Calculated properties

Q: What does PBEsol give for the band of the Ge-H stretch of GeH bonded to three Si (one mode per cell) at the reacting site before the step Cl* + H* → HCl(g) (at two top atoms that face each other across a trough (Ge-Cl and Ge-H)) on Si(110) surface with all other sites capped by H (in-plane cell area of 1.3 nm²) (remark: not checked against measurements)?
A: The infrared intensity (per cell, field normal to the surface) is 6.5 km/mol.

Q: What does r2SCAN+rVV10 give for the band of the N-H stretch of weakly hydrogen-bonded NH bonded to two Si (3 modes per cell) at the reacting site after the step N-H* + HfCl4 → N-HfCl3* + HCl on (10-10)-oriented β-Si3N4 with 4.5 NH2 and 4.5 NH surface species per nm² (in-plane cell area of 1.3 nm²) (remark: not checked against measurements; the product may have lower forms)?
A: The infrared intensity (per cell, field normal to the surface) is 110 km/mol.

Q: What does rev-vdW-DF2 give for the band of the Si-O stretch of OH bonded to Hf and Si (mixed with the torsion of OH bonded to Si; 2 modes per cell) at the reacting site after the step O-HfCl3* + H2O → O-HfCl2(OH)* + HCl (earlier: HfCl4 binds at O-H and loses Cl as HCl) on Q³ α-cristobalite SiO2(101) surface (4.9 SiOH nm⁻²) (in-plane cell area of 1.6 nm²) (remark: not checked against measurements; the product may have lower forms)?
A: The infrared intensity (per cell, field normal to the surface) is 44 km/mol.

Task: estimate the r2SCAN+rVV10 result for the band of the rock of CH3 bonded to N (the 2nd highest in wavenumber of 4 such; one mode per cell) at the reacting site after the step SiMe3(NMe2) → SiMe3* + NMe2* on Au(111) (clean) (in-plane cell area of 1.2 nm²) (remark: not checked against measurements; the real surface's full reconstruction is left out; the product may have lower forms).
Answer: infrared intensity (per cell, field normal to the surface) 0.0 km/mol

Task: estimate the rev-vdW-DF2 result for the band of the symmetric Rh-C stretch of CH3 bonded to two Rh (one mode per cell) at the reacting site before the step Me* + H* → CH4 (earlier: CH4 dissociates at a bond to H) on bare Rh(111) (1.0 nm² cell) (remark: not checked against measurements).
Answer: infrared intensity (per cell, field normal to the surface) 0.4 km/mol

Q: What does PBEsol give for the band of the Si-F stretch of F bonded to Si (mixed with the Si-F stretch of F bonded to Ru and Si; the lower in wavenumber of 2 such; one mode per cell) at the reacting site before the step F* + SiF3* → SiF4 (earlier: SiF4 dissociates at its bond to F) on Ru(0001) (clean) (in-plane cell area of 1.0 nm²) (remark: not checked against measurements)?
A: The infrared intensity (per cell, field normal to the surface) is 6.2 km/mol.

Task: estimate the PBEsol result for the band of the Mo-O stretch of O bonded to Mo and Si (mixed with the Si-O stretch of O bonded to Mo and Si; one mode per cell) at the reacting site after the step O-H* + MoO2Cl2 → O-MoO2Cl* + HCl on Si0.5Ge0.5(100) with each dimer bearing OH at its Si end and H at its Ge end, on alternating sides from dimer to dimer along the row (in-plane cell area of 1.2 nm²) (remark: not checked against measurements; one random arrangement of the alloy; the product may have lower forms; rough, from few k-points).
Answer: infrared intensity (per cell, summed over both in-plane directions) 540 km/mol

Task: estimate the PBEsol result for the band of the wag of CH2 bonded to C and Si (mixed with the rock of CH3 bonded to C; twist of CH2 bonded to C and Si; 2 modes per cell) at the reacting site after the step O-H* + Si(nPr)Cl3 → O-Si(nPr)Cl2* + HCl on (0001)-oriented α-Al2O3 with a hydroxylated surface (15.3 bridging OH sites/nm²) (in-plane cell area of 1.4 nm²) (remark: not checked against measurements; the product may have lower forms).
Answer: infrared intensity (per cell, field normal to the surface) 6.7 km/mol

Q: What does PBEsol give for the band of the antisymmetric C-H stretch of CH3 bonded to N (2 modes per cell) at the reacting site after the step NMe2* → MeN=CH2* + H* (earlier: NMe2 is adsorbed alone) on Mo(110) (clean) (in-plane cell area of 1.1 nm²) (remark: not checked against measurements; the product may have lower forms)?
A: The infrared intensity (per cell, field normal to the surface) is 3.8 km/mol.

Q: What does PBEsol give for the band of the Hf-O stretch of OH bonded to two Hf (one mode per cell) at the reacting site after the step O-H* + MoOCl4 → O-MoOCl3* + HCl on hydroxylated m-HfO2(-111) with 2.3 terminal and 2.3 bridging OH groups per nm² (in-plane cell area of 1.3 nm²) (remark: not checked against measurements; other bonds also changed, which the equation doesn't show; the product may have lower forms; less sure, as it couples to atoms that were held; rough, from few k-points)?
A: The infrared intensity (per cell, summed over both in-plane directions) is 110 km/mol.

Q: What does r2SCAN+rVV10 give for the band of the rock of BH2 bonded to two Ge (mixed with the twist of BH2 bonded to two Ge; one mode per cell) at the reacting site after the step B2H6(g) → BH3* + BH3(g) (at the two atoms of one dimer (bare Ge and bare Ge)) on otherwise H-covered Ge(001)-2×1 (2.6 nm² cell) (remark: not checked against measurements; the product may have lower forms)?
A: The infrared intensity (per cell, field normal to the surface) is 0.0 km/mol.

Q: What does r2SCAN+rVV10 give for the band of the symmetric C-H stretch of CH2 bonded to C and Ir (mixed with the antisymmetric C-H stretch of CH3 bonded to C; one mode per cell) at the reacting site before the step ZnEt* → Zn* + Et* (earlier: ZnEt2 dissociates at its bond to Et) on Ir(111) (clean) (in-plane cell area of 1.0 nm²) (remark: not checked against measurements; noisy force constants)?
A: The infrared intensity (per cell, field normal to the surface) is 1.0 km/mol.

Q: What does rev-vdW-DF2 give for the band of the bend of CH bonded to two C and Ru (mixed with the C-C stretch of CH bonded to two C and Ru; the highest in wavenumber of 6 such; 2 modes per cell) at the reacting site after the step RuCp2 → Ru(C5H5)* + C5H5* on bare Cu(111) (0.9 nm² cell) (remark: not checked against measurements; the product may have lower forms)?
A: The infrared intensity (per cell, field normal to the surface) is 0.0 km/mol.

Q: What does PBEsol give for the band of the bend of OH bonded to two Zr (the lower in wavenumber of 2 such; one mode per cell) at the reacting site before the step O-H* + O-HfCl3* → (O)2HfCl2* + HCl (earlier: HfCl4 binds at O-H and loses Cl as HCl) on hydroxylated monoclinic ZrO2(-111) (bridging OH density 4.5 nm⁻²) (in-plane cell area of 1.3 nm²) (remark: not checked against measurements; rough, from few k-points)?
A: The infrared intensity (per cell, summed over both in-plane directions) is 83 km/mol.

Task: estimate the r2SCAN+rVV10 result for the band of the Si-Cl stretch of Cl bonded to Si (mixed with the skeletal bend at Si bonded to Cl, two O and Si; the lower in wavenumber of 2 such; one mode per cell) at the reacting site after the step O-H* + O-Si(SiCl3)Cl2* → (O)2Si(SiCl3)Cl* + HCl (earlier: Si2Cl6 binds at O-H and loses Cl as HCl; SiCl3 = trichlorosilyl) on a-InGaZnO4 with 6.9 surface OH sites per nm² (in-plane cell area of 1.2 nm²) (remark: not checked against measurements; one small patch, and a learned potential made the glass; the product may have lower forms).
Answer: infrared intensity (per cell, field normal to the surface) 1.6 km/mol